First-principles data

Compound  Symmetry  Case  Functional  Remark  Result  measured
Hf2Au(001) slab  I4/mmm, no. 139  11.5 Å thick  r2SCAN  doubtful: it includes the strain energy of another functional's geometry  surface energy σ 3.02 J m⁻²  -
CdSnIBr3  Cm, no. 8  -  rev-vdW-DF2  -  mixing energy relative to CdSnBr4 and CdSnI4 in the C2/m structure 3.054 meV/atom; directionally averaged hole effective mass (harmonic mean) 1.115 mₑ  -
Ta3NbW4  Pmmm, no. 47  -  PBEsol  -  mean density of states in a window of roughly ±0.4 eV centred on EF 0.712 states/eV per atom; mixing energy relative to Ta3W5 and Ta3Nb5 in the Pmmm structure -9.106 meV/atom  -
Cd6Zn4S6TeSe3  P1, no. 1  -  PET-OMAD-S (machine-learned potential)  -  formation energy from the elements -0.63 eV/atom  -
CsRbF2  R-3m  (11-20) surface, 6.3 Å film  PBE  -  computed bandgap energy 3.87 eV  -
wurtzite CdSe(10-10) slab  -  15.2 Å thick  r2SCAN  -  surface energy σ 0.33 J m⁻²  -
tetragonal PtS(101) slab  -  9.0 Å thick  HSE06  -  ionization energy 6.11 eV  -
3C-Ag  -  -  LDA  doubtful  mean density of states in a window of roughly ±0.4 eV centred on EF 0.306 states/eV per atom  -
TiHf3NbC5  Cm, no. 8  neutral Hf vacancy defect (site 3 of 3), 30-atom cell, μi = μi(pure element)  SCAN  doubtful: it includes the strain energy of another functional's geometry  defect formation energy 9.30 eV  -
PbSnTe2  R-3m  (11-20) surface, 8.9 Å film  SCAN  -  E_vac − E_CBM 3.89 eV  -
ScBr2Cl  Pm, no. 6  -  PBEsol  -  Hill-averaged shear modulus GH 6.63 GPa; polycrystalline Young's modulus (Hill) 16.11 GPa; maximum zone-centre vibrational frequency of the computational cell 333.3 cm^-1; Voigt-Reuss-Hill Poisson ratio ν_VRH 0.215; polycrystalline P-wave velocity 2.386 km/s; transverse wave speed cT in a polycrystalline solid 1.439 km/s  -
Th2Al  I4/mcm, no. 140  -  r2SCAN  -  lattice constant a 7.758 angstrom; unit-cell parameter c 5.626 angstrom; volumetric mass density 9.634 g/cm³; average nearest-neighbor distance ⟨dNN⟩ 3.099 angstrom; minimum interatomic distance 2.813 angstrom  a = 7.62, c = 5.86 Å (tetragonal, X-ray diffraction), density = 9.67 g/cm³
ZrTi4N5  R-3m, no. 166  -  r2SCAN  -  formation energy from the elements -1.91 eV/atom  -
InGaSb2  P3m1  (11-20) surface, 8.9 Å film  HSE06  -  ionization energy 5.15 eV  -
GaAlB4N6  Cm, no. 8  neutral N vacancy defect (site 4 of 6), 36-atom cell, μi = μi(pure element)  LDA  doubtful: it includes the strain energy of another functional's geometry  defect formation energy 5.42 eV  -
LaIn3  -  thin film exposing the (111) face, ≈8 Å thick, In → Cd substitution at the outermost In sites  PBEsol  -  average nearest-neighbor distance ⟨dNN⟩ 3.147 angstrom; separation of the outermost nuclei along the surface normal 5.473 angstrom; minimum distance d_min from a substitution site to any atom in the rest of the slab 3.145 angstrom  -
MgZnGe2O4  Pm  -  PBEsol  -  formation energy from the elements -1.49 eV/atom  -
rock-salt LuSe  Fm-3m  (110) surface, 5.9 Å film  PBEsol  -  average nearest-neighbor distance ⟨dNN⟩ 2.723 angstrom; distance between the top and bottom atomic planes of the slab 4.093 angstrom; minimum interatomic distance 2.665 angstrom  -
Sn4GeS3Te2(010) slab  R3m, no. 160  6.2 Å thick  r2SCAN  doubtful: it includes the strain energy of another functional's geometry  surface energy σ 0.29 J m⁻²  -
BaPCl  Cc, no. 9  S-on-Cl substitution, doped with 12.5% sulfur, biaxially strained by -3% in the ordered crystal's own (001) plane  PBE  doubtful  M_tot per cell 1 Bohr magnetons  -
CoPtGeSi(100) slab  Pmn21, no. 31  3.5 Å thick  r2SCAN  -  computed bandgap energy 0.00 eV  -
InGaSeTe  -  nanosheet  PBE  doubtful  ionization energy 5.06 eV  -
InGaBi2  P-4m2, no. 115  -  LDA  -  mean Fermi speed 6.701 10⁵ m/s  -
NbW2S6  -  Cl-on-S substitution (next to 1 Nb and 2 W) in a sheet, on 1 of 30 sublattice sites  r2SCAN  -  substitution energy E_sub -0.35 eV  -
cubic Heusler Mn3Ge  Fm-3m, no. 225  -  PBEsol  doubtful  lattice constant a 5.685 angstrom; volumetric mass density 8.585 g/cm³; average nearest-neighbor distance ⟨dNN⟩ 2.462 angstrom; minimum interatomic distance 2.462 angstrom  -
LaY5Ta2O14  C2/m, no. 12  -  WC  doubtful: it includes the strain energy of another functional's geometry  mixing energy relative to La3TaO7 and Y3TaO7 in the Cmcm structure -18.47 meV/atom  -
CaB6  Pm-3m, no. 221  neutral Ca vacancy defect, 56-site supercell, μ_B at the B-rich limit  PBE  doubtful: it includes the strain energy of another functional's geometry  defect formation energy 2.03 eV  -
Sc3AlInN5  Cm, no. 8  -  PBEsol  -  formation energy from the elements -1.39 eV/atom  -
TiNiGeSi(100) slab  Pmn21, no. 31  7.6 Å thick  LDA  doubtful: it includes the strain energy of another functional's geometry  surface energy σ 1.54 J m⁻²  -
Y2O3(0001) slab  R-3c, no. 167  7.6 Å thick  optB86b-vdW  doubtful: it includes the strain energy of another functional's geometry  surface energy σ 1.65 J m⁻²  Y2O3 (cubic, Ia-3): mean surface energy = 1.66 J/m² (surface enthalpy)
RbBe2BO3F2  R32  neutral Be vacancy, 36-atom cell, from the pure elements  SevenNet-0+D3(BJ) (machine-learned potential)  -  defect formation energy 9.23 eV  -
Mg2CdZnS4  Pm, no. 6  -  LDA  -  average electron effective mass 0.20 mₑ  -